First-principles data

- hexagonal ZrNbRh6 in #194: DFT (r2SCAN) modulus of the niobium nuclear quadrupole coupling e²Qq/h 21.6 MHz, highest nuclear quadrupole resonance frequency of niobium 3.60 MHz
- monoclinic Ac2(CN2)S2 in #12: DFT (r2SCAN) modulus of the nitrogen nuclear quadrupole coupling e²Qq/h 0.599 MHz, highest nuclear quadrupole resonance frequency of nitrogen 0.461 MHz, principal component of the electric field gradient at the sulfur site -0.47 ×10²¹ V/m², ηQ(S) 0.03, modulus of the sulfur nuclear quadrupole coupling e²Qq/h 0.783 MHz, highest nuclear quadrupole resonance frequency of sulfur 0.392 MHz
- ZnZr(SO4)3 in R3c: DFT (r2SCAN) modulus of the zirconium nuclear quadrupole coupling e²Qq/h 6.31 MHz, highest nuclear quadrupole resonance frequency of zirconium 1.89 MHz, principal component of the electric field gradient at the sulfur site -3.75 ×10²¹ V/m², ηQ(S) 0.35, modulus of the sulfur nuclear quadrupole coupling e²Qq/h 6.29 MHz, highest nuclear quadrupole resonance frequency of sulfur 3.21 MHz
- trigonal NiVSbO6 in #163: r²SCAN+U modulus of the vanadium nuclear quadrupole coupling e²Qq/h 2.25 MHz, highest nuclear quadrupole resonance frequency of vanadium 0.482 MHz, principal component of the electric field gradient at the antimony site 4.03 ×10²¹ V/m², ηQ(Sb) 0.00, modulus of the antimony nuclear quadrupole coupling e²Qq/h 52.9 MHz, highest nuclear quadrupole resonance frequency of antimony 15.9 MHz
- Ta4CoNi in I422: DFT (r2SCAN) modulus of the cobalt nuclear quadrupole coupling e²Qq/h 24.0 MHz, highest nuclear quadrupole resonance frequency of cobalt 5.13 MHz, principal component of the electric field gradient at the nickel site 2.13 ×10²¹ V/m², ηQ(Ni) 0.00, modulus of the nickel nuclear quadrupole coupling e²Qq/h 8.36 MHz, highest nuclear quadrupole resonance frequency of nickel 4.18 MHz
- monoclinic Li2V(AsO4)(CO3) in #11: DFT (r2SCAN) modulus of the vanadium nuclear quadrupole coupling e²Qq/h 9.93 MHz, highest nuclear quadrupole resonance frequency of vanadium 2.02 MHz, principal component of the electric field gradient at the carbon site 3.12 ×10²¹ V/m², ηQ(C) 0.31, principal component of the electric field gradient at the arsenic site 2.47 ×10²¹ V/m², ηQ(As) 0.77
- tetragonal TiPt5Zn2 in #139: DFT (r2SCAN) modulus of the zinc nuclear quadrupole coupling e²Qq/h 6.24 MHz, highest nuclear quadrupole resonance frequency of zinc 1.87 MHz
- orthorhombic SrCaPtAu in #38: DFT (r2SCAN) modulus of the calcium nuclear quadrupole coupling e²Qq/h 1.10 MHz, highest nuclear quadrupole resonance frequency of calcium 0.225 MHz